We ran PBEsol on a (11-20)-oriented BeNaSb surface (space group P6_3/mmc) (4.1 Å thick film) and found that its electron affinity χ is 2.76 eV.

When a sheet of Re2SSeTe2 is calculated with HISS (remark: doubtful: the cell isn't fully relaxed), the electron affinity χ is 3.78 eV.

When a (11-20)-oriented CaMg2PBi surface (space group P3m1) (8.9 Å thick film) is calculated with HSE06, the electron affinity χ is 3.13 eV.

When Bi-site Sn (SnBi) in a sheet of Bi2NiF8 (site fraction 1/6) is calculated with r2SCAN (remark: not the ground state; doubtful), the electron affinity χ is 5.59 eV.

In the lab, Cu2O (cuprite, Pn-3m) shows an electron affinity of 3.1 eV (300 K, approximate). We ran PBEsol on a (311)-oriented cuprite Cu2O surface (6.4 Å thick film) and found that its electron affinity χ is 4.23 eV.

When a (001)-oriented CsO4Br surface (space group I4_1/amd) (11.1 Å thick film) is calculated with PBEsol, the electron affinity χ is 3.86 eV.

We ran rVV10 on a 2D sheet of Ga4In2Te3S3 (space group Cm) (2 monolayers) (remark: doubtful) and found that its electron affinity χ is 5.01 eV.

When the (100) surface of Cs3Rb2I5 (space group C2/m) (7.6 Å film) is calculated with r2SCAN, the electron affinity χ is 1.55 eV.

When a 2D sheet of CdI2-type SiS2 (space group P-3m1) (2 monolayers) is calculated with rVV10, the electron affinity χ is 5.26 eV.

We ran HISS on a (010)-oriented YHOSe surface (space group P2_1/m) (9.9 Å thick film) and found that its electron affinity χ is 1.80 eV.

When a (100)-oriented KCsS surface (space group P4/nmm) (15.1 Å thick film) is calculated with r2SCAN+D3(BJ), the electron affinity χ is 0.79 eV.

We ran PBEsol on a (11-20)-oriented LuTeH surface (space group P-6m2) (9.6 Å thick film) and found that its electron affinity χ is 3.37 eV.

When a (001)-oriented cryolite-type ScNa3F6 surface (8.1 Å thick film) is calculated with r2SCAN, the electron affinity χ is 0.71 eV.

When a (100) film of Rb2CdF2Cl2 (about 9 Å thick (on the ordered crystal's own axes), with Cu for the outermost Cd) is calculated with r2SCAN, the electron affinity χ is 4.95 eV.

Measurements on CdSe (wurtzite, P63mc) find an electron affinity of 4.95 eV (300 K). We ran HSE06 on a (001)-oriented CdSe surface (space group P4_2/mnm) (8.6 Å thick film) and found that its electron affinity χ is 3.96 eV.

When a 2D sheet of GaAuTe2 (space group Ibam) (1-layer) is calculated with r2SCAN+D3(BJ), the electron affinity χ is 4.09 eV.

We ran r2SCAN on a (010)-oriented InSc2N3 surface (space group Pmmn) (9.1 Å thick film) and found that its electron affinity χ is 2.57 eV.

When a (010)-oriented InHgCuTe3 surface (space group Cm) (4.4 Å thick film) is calculated with HISS, the electron affinity χ is 3.41 eV.

We ran PBEsol on a sheet of InGaSTe (remark: doubtful) and found that its electron affinity χ is 4.95 eV.

We ran HISS on a (110)-oriented Ag3BaSb2 surface (space group C2/m) (4.4 Å thick film) and found that its electron affinity χ is 3.06 eV.

We ran r2SCAN on a (100)-oriented ordered In0.2Ga0.8P surface (space group I-4m2) (7.8 Å thick film) and found that its electron affinity χ is 4.07 eV.

When the (110) surface of KNa2P (space group Fm-3m) (12.7 Å film) is calculated with LDA, the electron affinity χ is 2.36 eV.

When a (101) slab of Sr2Sb2Te (about 12 Å thick, orientation given in the ordered crystal's axes, with arsenic in place of the outermost antimony) is calculated with HSEsol+SOC, the electron affinity χ is 2.74 eV.

When a (110)-oriented wolframite-type MoMgO4 surface (7.2 Å thick film) is calculated with r2SCAN+rVV10, the electron affinity χ is 4.26 eV.

When a (010)-oriented FeSeS surface (space group P2_1/c) (8.3 Å thick film) is calculated with HISS, the electron affinity χ is 3.87 eV.

We ran PBEsol on a (11-20)-oriented ordered In0.25Ga0.75As0.25Sb0.75 surface (space group R3m) (8.6 Å thick film) and found that its electron affinity χ is 3.95 eV.

We ran HSE06 on a (010)-oriented Cd3LiRbO4 surface (space group Cm) (5.5 Å thick film) and found that its electron affinity χ is 3.18 eV.

When a (100)-oriented SrTe2 surface (space group I4/mcm) (13.8 Å thick film) is calculated with r2SCAN, the electron affinity χ is 3.69 eV.

We ran PBEsol on a (100)-oriented VCs3O2S2 surface (space group Imm2) (9.8 Å thick film) and found that its electron affinity χ is 2.56 eV.

When a (11-20)-oriented ZnSrOTe surface (space group P6_3mc) (4.2 Å thick film) is calculated with HSE06, the electron affinity χ is 1.97 eV.

We ran TASK on a 2D sheet of RhInBr6 (space group C2) (1-layer) and found that its electron affinity χ is 4.60 eV.

We ran HSE06 on a (001)-oriented WYN3 surface (space group Cmcm) (12.0 Å thick film) and found that its electron affinity χ is 4.62 eV.